| Compound | Theory | Remark | Result |
|---|---|---|---|
| antifluorite Li₂O (111)/orthorhombic CaSc₂O₄ (100) heterojunction | r²SCAN+rVV10 with HSE06 band edges | - | VBO (Li₂O − CaSc₂O₄) -0.703 eV; CBO (Li₂O − CaSc₂O₄) 0.768 eV |
| cubic RbF (100)/rhombohedral RbYS₂ (101̄1) heterojunction | r²SCAN+rVV10 with HSE06 band edges | - | VBO (RbF − RbYS₂) -2.28 eV; CBO (RbF − RbYS₂) 2.24 eV |
| cubic KCl (100)/rock-salt LiH (100) heterojunction, fit 2 | r²SCAN+rVV10 with HSE06 band edges | - | VBO (KCl − LiH) -2.53 eV; CBO (KCl − LiH) 0.101 eV |
| R-3m YOF(01-12) on Fd-3m Si(111), fit 2 | r²SCAN+rVV10 with HSE06 band edges | - | VBO (YOF − Si) -3.42 eV; CBO (YOF − Si) 2.12 eV |
| Fm-3m Na2O(110) on P63/mmc CuAlO2(10-10) | r²SCAN+rVV10 with HSE06 band edges | - | VBO (Na₂O − CuAlO₂) -1.34 eV; CBO (Na₂O − CuAlO₂) -1.25 eV |
| cubic GaAs (110)/monoclinic In₆S₇ (100) heterojunction | r²SCAN+rVV10 with HSE06 band edges | - | VBO (GaAs − In₆S₇) -0.260 eV; CBO (GaAs − In₆S₇) 0.341 eV |
| Ia-3 Dy2O3(110) on Ia-3 Y2O3(110) | r²SCAN+rVV10 with HSE06 band edges | 4f levels left out | VBO (Dy₂O₃ − Y₂O₃) 0.131 eV; CBO (Dy₂O₃ − Y₂O₃) -0.0556 eV |
| tetragonal BiOBr (001)/tetragonal PrOBr (001) heterojunction | r²SCAN+rVV10 with HSE06 band edges | 4f levels left out | VBO (BiOBr − PrOBr) -0.416 eV; CBO (BiOBr − PrOBr) -3.00 eV |
| antifluorite Mg₂Si (110)/rhombohedral CaCN₂ (011̄2) heterojunction | r²SCAN+rVV10 with HSE06 band edges | - | VBO (Mg₂Si − CaCN₂) 2.53 eV; CBO (Mg₂Si − CaCN₂) -1.79 eV |
| C2/c BiVO4(11-1) on C2/c BiO2(001) | r²SCAN+rVV10 with HSE06 band edges | - | VBO (BiVO₄ − BiO₂) 1.36 eV; CBO (BiVO₄ − BiO₂) 2.19 eV |
| cubic ZnS (110)/tetragonal PbTiO₃ (100) heterojunction | r²SCAN+rVV10 with HSE06 band edges | - | VBO (ZnS − PbTiO₃) 0.568 eV; CBO (ZnS − PbTiO₃) 1.11 eV |
| F-43m CdTe(110) on I-42d CuInTe2(110) | r²SCAN+rVV10 with HSE06 band edges | - | VBO (CdTe − CuInTe₂) -0.411 eV; CBO (CdTe − CuInTe₂) 0.0487 eV |